Calculated properties

F$_{7}$RbSb$_{2}$ [P2$_{1}$/m] by HSE => calculated minimum direct energy gap 5.97 eV, calculated band-gap energy (incl. SOC) 5.92 eV
AsLiMg [Pnma] by HSE06+D3 => volume per atom 15.9 A^3/atom
Nd$_{6}$O$_{25}$Ti$_{8}$ [C2/c] by r²SCAN => volume per atom 12.6 A^3/atom
BaInSn3 [I4mm] by isotropic Eliashberg theory in PBEsol => isotropic Migdal–Eliashberg critical temperature 1.5 K
YCdSn [I4/mmm] by r²SCAN => ρ$_{ph}$(300 K) along the best-conducting direction (r2SCAN) 13.89 micro-ohm cm, resistivity anisotropy ρ$_{max}$/ρ$_{min}$ (r2SCAN) 2.7, phonon-limited resistivity at 77 K from the Ziman formula (r2SCAN) 3.26 micro-ohm cm, r2SCAN relative temperature coefficient of the electron-phonon resistivity, d(ln ρ)/dT, at 300 K 0.351 % per K, τ$_{Drude}$(300 K) 20.4 fs, Drude plasma frequency calculated with r2SCAN 3.70 eV
SrBiO2I [Cmcm] by HSE => ε(0) 13.5
As$_{2}$HgO$_{6}$ [P$\bar{3}$1m] by r²SCAN => clamped-ion permittivity ε$_{∞}$ computed with the r2SCAN functional 4.35
AgHgGaSe3 [C2221] by HSE => calculated band-gap energy 1.58 eV
I$_{2}$OSr$_{2}$ [Ibam] by r2SCAN+rVV10 => calculated minimum direct energy gap 3.85 eV
Ba$_{2}$O$_{6}$SnTi [Fm$\bar{3}$m], temperature: 300 by Boltzmann equation in PET-MAD, on a structure that the potential relaxed and DFT didn't => orientationally averaged κ$_{ph}$ at T = 300 K from the BTE with MLIP force constants 8.62 W/m·K, phonon thermal conductivity in the direction of highest conductivity at 300 K from Boltzmann transport calculations with an ML potential 8.62 W/m·K, lattice thermal conductivity along the least conductive direction at 300 K (BTE, machine-learned potential) 8.62 W/m·K, max/min LTC anisotropy at 300 K (MLIP-BTE) 1.00, κ$_{L}$,avg (300 K, isotopically pure, BTE, MLIP) 8.70 W/m·K, average phonon broadening relative to mode frequency at 300 K from the BTE with a machine-learning force field 2.0 %
BaPtSe$_{6}$ [R$\bar{3}$] by GGA-PBE => volume per atom 26.3 A^3/atom
KMoO$_{6}$V [Pnma] by r2SCAN+rVV10 => theoretical density 3.75 g/cc, formation energy with respect to competing phases 11 meV/atom, cohesion energy 5.58 eV atom⁻¹
thallium antimony disulfide [Cm] by r2SCAN+rVV10 => hole effective mass in the heaviest direction 0.25 mₑ, splitting between the top two valence bands at the VBM 2.24 eV, minimum energy separation to the next conduction band for states near the CBM 1.21 eV, smallest separation ΔE$_{min}$ to the next band for near-edge hole states 2.10 eV, largest effective mass of either carrier type along any direction 0.25 mₑ
I$_{2}$Se$_{2}$Y$_{3}$ [R$\bar{3}$m] by r2SCAN+rVV10 => photon-energy span of the optically clear window above the lowest-lying plasmon mode 1.25 eV, width of the spectral range with hyperbolic behavior 0.62 eV, C*$_{ab}$ 72, perceptual lightness L* 77, CIELAB red–green component 4, CIE 1976 colour parameter b* 72
L10-ordered IrMn by r²SCAN => max. atomic moment 3.42 μB, magnetisation μ$_{0M}$ 0.00 T, absolute value of the spin polarization at E$_{F}$ 0.0 %, energetic preference for ferromagnetism over the lowest-lying alternative ordering -184 meV per magnetic atom
BHgLiS$_{3}$ [Cc] by r2SCAN+rVV10 => theoretical density 4.28 g/cc, formation energy with respect to competing phases 37 meV/atom, cohesion energy 3.65 eV atom⁻¹